Zn2CuAl (Cmmm); DFT (PBEsol); electronic density of states near the Fermi level (within about 0.2 eV): 0.288 states/eV per atom; Fermi-surface average of v<sub>F</sub>: 10.30 10⁵ m/s; polycrystalline shear modulus in the Voigt-Reuss-Hill approximation: 29.57 GPa; aggregate Young's modulus Y (VRH): 80.89 GPa; intraband plasma frequency ω<sub>p</sub> (isotropic average): 8.693 eV; ρ × λ (directional average): 7.732 10⁻¹⁶ Ω m²
TaNi<sub>3</sub> (Pm-3m); DFT (PBEsol); formation energy: -0.21 eV/atom
gamma′-TiCo<sub>3</sub>, (110) in-plane biaxial strain of +2.4%; MS-B86bl (remark: doubtful); magnetization M: 0.71 μB/atom
RbKLiAs (P2<sub>1</sub>/m); DFT (PBEsol); formation energy: -0.44 eV/atom